{"formula": "LaPtBiO6", "sg": "P312", "xc": "HISS", "incompressibility [GPa]": 152}